With BEEF-vdW, we obtain for the (11-20) surface of CoPt2Ni4 (space group R3m) (6.5 Å film) a magnetic moment per atom of 0.80 μ_B/atom.
Calculations on monoclinic HfSnS2Se2 (space group C2, No. 5) with DFT-PBEsol yield a D(E) averaged from about 0.4 eV below to about 0.4 eV above EF of 0.164 states/eV per atom.
Calculations on a phosphorus substitutional on selenium (P_Se) (next to 4 Zn) in monoclinic MgZnSSe (space group Cm, No. 8) (P doping level: 11.1%) with mTASK yield a maximum spin magnetic moment on a single atom of 0.220 μ_B.
Calculations on trigonal potassium indium bromide (KInBr3) (space group P-3, No. 147) with OFR2 yield a calculated widest gap in the density of states around EF of 2.533 eV and a calculated energy separation between the highest filled and lowest empty states of 2.533 eV.